First-principles data

surface reaction Ru(CH2CHCHCH2)(CO)3(ads) + O(ads) → Ru(CH2CHCHCH2)(CO)2(ads) + CO2(ads) on Ru(0001) bearing 10.1 preadsorbed O per nm², A = 1.59 nm² by harmonic transition-state theory on optB88-vdW//rev-vdW-DF2 (remark: the same calculation in rev-vdW-DF2 missed its lab check on clean surfaces' barriers; a ligand is bound by another atom than usual; the barrier may be too high, as the path starts above the reactants' lowest state; the barrier may be too low, as DFT didn't follow the whole path; a lower path may have been missed; may be too fast, as any rise to the separated fragments isn't counted) => log10 of the site-normalized forward rate constant in s⁻¹ at unit coverages, 200 °C -2.5, log10 of the site-normalized forward rate constant in s⁻¹ at unit coverages, 300 °C 0.7, log10 of the site-normalized forward rate constant in s⁻¹ at unit coverages, 400 °C 2.9
HCOOH(a) → HCO(a) + OH(a) on Mo(110) precovered with 2.7 × 10¹⁴ N(CH3)2/cm², A = 1.12 nm² by harmonic transition-state theory on r2SCAN+rVV10//rev-vdW-DF2 (remark: the same calculation in rev-vdW-DF2 missed its lab check on clean surfaces' barriers) => log10(kf/s⁻¹) at 200 °C 11.6, log10(kf/s⁻¹) at 300 °C 11.9, log10(kf/s⁻¹) at 400 °C 12.1, lg(k_rev/s⁻¹) at 300 °C, site-normalised, unit coverages -3.9
reaction AlH(iPr-amd)* → Al(iPr-amd)* + H* on Al/Cu-terminated η2-CuAl(001) (axes b < c < a), iPr-amd: N,N'-diisopropylacetamidinate by harmonic transition-state theory on rev-vdW-DF2 (remark: this method missed its lab check on barriers; the barrier may be far too high, as the path may not begin at the reactant's lowest pose) => log10(kf/s⁻¹) at 200 °C 4.6, log10(kf/s⁻¹) at 300 °C 6.7, log10(kf/s⁻¹) at 400 °C 8.1, lg(k_rev/s⁻¹) at 300 °C, site-normalised, unit coverages 10.9
the reaction Ni(cyclo[CCHCHCHCH])(CH2CHCH2)* → Ni(CH2CHCH2)* + cyclo[CCHCHCHCH]* on Al-terminated Ni2Al3(10-11) by harmonic transition-state theory on r2SCAN+rVV10//rev-vdW-DF2 (remark: the same calculation in rev-vdW-DF2 missed its lab check on barriers; an adsorbate's ring lies on the surface, and has nearly left its metal) => log10(kf/s⁻¹) at 200 °C 7.8, log10(kf/s⁻¹) at 300 °C 8.7, log10(kf/s⁻¹) at 400 °C 9.3
reaction Cu(P(CH3)3)(Cp)* → Cu(cyclo[CCHCHCHCH])(P(CH3)3)* + H* on Al-terminated θ-CuAl2(001) precovered with 16.4 H per nm², A = 1.83 nm² by harmonic transition-state theory on optB88-vdW//rev-vdW-DF2 (remark: the same calculation in rev-vdW-DF2 missed its lab check on clean surfaces' barriers; the surface itself rearranges; the layer rearranges into a higher form than its reference, and a lower one may exist; may include a further rebuilding of the surface; may be too fast, as any rise to the separated fragments isn't counted) => log10(kf/s⁻¹) at 200 °C -1.8, log10(kf/s⁻¹) at 300 °C 0.9, log10(kf/s⁻¹) at 400 °C 2.9, log₁₀ of the reaction probability per gas-surface collision at 300 °C, without blocking by the layer -10.4
elementary step CH3NC(CH3)NCH2O* + * → CH3NC(CH3)NCH2* + O* on Cu(111) by harmonic transition-state theory on RPBE//rev-vdW-DF2 => log10(kf/s⁻¹) at 200 °C 2.1, log10(kf/s⁻¹) at 300 °C 4.0, log10(kf/s⁻¹) at 400 °C 5.3, lg(k_rev/s⁻¹) at 300 °C, site-normalised, unit coverages 10.6
surface reaction cyclo[CCHCHCHCHCH]* → CHCHCHCHCHC* over the Al/Ru-terminated (110) plane of RuAl by harmonic transition-state theory on rev-vdW-DF2 (remark: this method missed its lab check on barriers) => log10(kf/s⁻¹) at 200 °C 7.5, log10(kf/s⁻¹) at 300 °C 8.5, log10(kf/s⁻¹) at 400 °C 9.2, base-10 logarithm of the reverse reaction rate constant in s⁻¹ at 300 °C 7.4
the reaction SiCl4* → SiCl3* + Cl* on Si-terminated NiSi2(111) precovered with 8.7 Cl per nm², 1.15 nm² cell by harmonic transition-state theory on optB88-vdW//rev-vdW-DF2 (remark: the same calculation in rev-vdW-DF2 missed its lab check on clean surfaces' barriers; the surface itself rearranges; the barrier may be too high, as the path starts above the reactants' lowest state; the layer rearranges into a higher form than its reference, and a lower one may exist; the barrier may be too low, as DFT didn't follow the whole path; may be too fast, as any rise to the separated fragments isn't counted) => log10(kf/s⁻¹) at 200 °C -18.0, log10(kf/s⁻¹) at 300 °C -12.6, log10(kf/s⁻¹) at 400 °C -8.8